Q: What does PBEsol on r2SCAN+rVV10 geometries give for the short-circuited Mo(110)/Pca2_1-Hf₀.₅Zr₀.₅O₂(001)/Mo(110) heterostructure (8 cation planes thick, ordered alloy, bcc Mo strained to fit the film, abrupt single-domain model, polarization counted from cubic fluorite, with 1/2 O added for each outermost cation at its top interface, polarized toward the top interface) (remark: not checked against measurements)?
A: The n-type Schottky barrier shift at the top interface with respect to the stoichiometric case is 0.06 eV.

Q: What does r2SCAN+rVV10 give for the short-circuited Ru(0001)/Pca2_1-HfO₂(111)/Ru(0001) heterostructure (6 cation planes thick, hcp Ru strained to fit the film, abrupt single-domain model, polarization counted from cubic fluorite, with 1 O added for each outermost cation at its top interface, polarized toward the top interface) (remark: not checked against measurements)?
A: The n-type Schottky barrier shift at the top interface with respect to the stoichiometric case is 0.71 eV.

Q: What does TASK on r2SCAN+rVV10 geometries give for a shorted capacitor of wurtzite AlN (0001) between Pt(111) electrodes (8 cation planes thick, fcc Pt strained to fit the film, abrupt single-domain model, with 2/3 N added for each outermost cation at its top interface, polarized away from the top interface) (remark: not checked against measurements; an electrode reconstructed; an electrode reconstructed in the reference capacitor)?
A: The n-type Schottky barrier shift at the top interface with respect to the stoichiometric case is 0.28 eV.

Q: What does LDA on r2SCAN+rVV10 geometries give for a shorted capacitor of polar (Pca21) Hf0.5Zr0.5O2 (111) between Pt(111) electrodes (6 cation planes thick, ordered alloy, fcc Pt strained to fit the film, abrupt single-domain model, polarization counted from cubic fluorite, with 1/2 N added for each outermost cation at its top interface, polarized toward the top interface) (remark: not checked against measurements; an electrode reconstructed; an electrode reconstructed in the reference capacitor)?
A: The n-type Schottky barrier shift at the top interface with respect to the stoichiometric case is -0.27 eV.

Task: estimate the RPBE on r2SCAN+rVV10 geometries result for a wurtzite-phase Al₀.₆₇Sc₀.₃₃N (0001) layer between two grounded Ti-terminated TiN (111) contacts (8 cation planes thick, ordered alloy with zigzag chains of the rarer cation, rock-salt TiN strained to fit the film, single domain, with 1/3 F added for each outermost cation at its top interface, polarized toward the top interface) (remark: not checked against measurements; the electrode is strained by up to 5.6%).
Answer: n-type Schottky barrier shift at the top interface with respect to the stoichiometric case -0.49 eV

Task: estimate the LDA on r2SCAN+rVV10 geometries result for a shorted capacitor of polar (Pca21) Hf0.5Zr0.5O2 (001) between W(110) electrodes (8 cation planes thick, ordered alloy, bcc W strained to fit the film, abrupt single-domain model, polarization counted from cubic fluorite, with 1/2 O added and 1/2 H added for each outermost cation at its top interface, polarized toward the top interface) (remark: not checked against measurements).
Answer: n-type Schottky barrier shift at the top interface with respect to the stoichiometric case -0.29 eV

Task: estimate the LDA on r2SCAN+rVV10 geometries result for a short-circuited TiN(111)/ZrO₂(001)/TiN(111) capacitor with a polar Pca2_1 film and Ti-terminated electrodes (8 cation planes thick, rock-salt TiN strained to fit the film, abrupt single-domain model, polarization counted from cubic fluorite, with 1/2 F added for each outermost cation at its top interface, polarized toward the top interface) (remark: not checked against measurements; a band edge is near the Fermi level in r2SCAN+rVV10, so carriers may spill into the film in the reference capacitor; electrons in the film probably pin an interface's barrier in the reference capacitor).
Answer: n-type Schottky barrier shift at the top interface with respect to the stoichiometric case 0.43 eV

Q: What does PBEsol on r2SCAN+rVV10 geometries give for a short-circuited TiN(111)/Hf₀.₅Zr₀.₅O₂(001)/TiN(111) capacitor with a polar Pca2_1 film and Ti-terminated electrodes (8 cation planes thick, ordered alloy, rock-salt TiN strained to fit the film, abrupt single-domain model, polarization counted from cubic fluorite, with 1 O removed for each outermost cation at its top interface, polarized away from the top interface) (remark: not checked against measurements; the film became distorted at an interface; the reference film became distorted at an interface)?
A: The n-type Schottky barrier shift at the top interface with respect to the stoichiometric case is 0.17 eV.

Q: What does PBEsol on r2SCAN+rVV10 geometries give for the Pt(111)/w-Al₀.₆₇Sc₀.₃₃N(0001)/Pt(111) capacitor in short circuit (8 cation planes thick, ordered alloy with zigzag chains of the rarer cation, fcc Pt strained to fit the film, single domain, with In in place of all the outermost cations at its top interface, polarized away from the top interface) (remark: not checked against measurements; an interface reacted)?
A: The n-type Schottky barrier shift at the top interface with respect to the stoichiometric case is 0.54 eV.

Q: What does LDA on r2SCAN+rVV10 geometries give for FE Hf₀.₅Zr₀.₅O₂(001) (Pca2_1) between Si-terminated CoSi₂(001) plates with no voltage across them (8 cation planes thick, ordered alloy, fluorite-type CoSi2 strained to fit the film, abrupt single-domain model, polarization counted from cubic fluorite, with 1 O removed for each outermost cation at its top interface, polarized away from the top interface) (remark: not checked against measurements; the electrode is strained by up to 5.1%)?
A: The n-type Schottky barrier shift at the top interface with respect to the stoichiometric case is -0.04 eV.

Q: What does r2SCAN+rVV10 give for an MFM capacitor at 0 V (ferroelectric: Pca21 Hf₀.₅Zr₀.₅O₂ (111), both electrodes: Rh (111)) (6 cation planes thick, ordered alloy, fcc Rh strained to fit the film, abrupt single-domain model, polarization counted from cubic fluorite, with 1/2 H added for each outermost cation at its top interface, polarized toward the top interface) (remark: not checked against measurements)?
A: The n-type Schottky barrier shift at the top interface with respect to the stoichiometric case is 0.01 eV.

Task: estimate the r2SCAN+rVV10 result for a shorted capacitor of polar (Pca21) Hf0.5Zr0.5O2 (001) between RuAl(110) electrodes (8 cation planes thick, ordered alloy, CsCl-type RuAl strained to fit the film, abrupt single-domain model, polarization counted from cubic fluorite, with 1/2 O removed and 1/2 F added for each outermost cation at its top interface, polarized away from the top interface) (remark: not checked against measurements).
Answer: n-type Schottky barrier shift at the top interface with respect to the stoichiometric case -0.11 eV

Q: What does r2SCAN+rVV10 give for a shorted capacitor of polar (Pca21) HfO2 (001) between W(110) electrodes (8 cation planes thick, bcc W strained to fit the film, abrupt single-domain model, polarization counted from cubic fluorite, with 1/2 H added for each outermost cation at its top interface, polarized away from the top interface) (remark: not checked against measurements)?
A: The n-type Schottky barrier shift at the top interface with respect to the stoichiometric case is 0.15 eV.

Q: What does r2SCAN+rVV10 give for a shorted capacitor of tetragonal (P4mm) PbTiO3 (001) between RuO2-ended SrRuO3(001) electrodes (17 cation planes thick, ending in PbO, cubic perovskite SrRuO3 strained to fit the film, abrupt single-domain model, with La in place of all the outermost cations at its top interface, polarized away from the top interface) (remark: not checked against measurements; sensitive to spin; carriers spilled into the film in r2SCAN+rVV10, so barriers and fields reflect a pinned band edge, not the interface; a band edge is near the Fermi level in r2SCAN+rVV10, so carriers may spill into the film in the reference capacitor)?
A: The n-type Schottky barrier shift at the top interface with respect to the stoichiometric case is -0.57 eV.

Q: What does r2SCAN+rVV10 give for an MFM capacitor at 0 V (ferroelectric: Pca21 Hf₀.₅Zr₀.₅O₂ (111), both electrodes: Ir (111)) (6 cation planes thick, ordered alloy, fcc Ir strained to fit the film, abrupt single-domain model, polarization counted from cubic fluorite, with 1/2 O removed and 1/2 N added for each outermost cation at its top interface, polarized toward the top interface) (remark: not checked against measurements)?
A: The n-type Schottky barrier shift at the top interface with respect to the stoichiometric case is -0.54 eV.

Task: estimate the r2SCAN+rVV10 result for a wurtzite-phase AlN (0001) layer between two grounded Ti-terminated TiN (111) contacts (8 cation planes thick, rock-salt TiN strained to fit the film, abrupt single-domain model, with 1 N added for each outermost cation at its top interface, polarized toward the top interface) (remark: not checked against measurements; sensitive to spin in the reference capacitor).
Answer: n-type Schottky barrier shift at the top interface with respect to the stoichiometric case 0.60 eV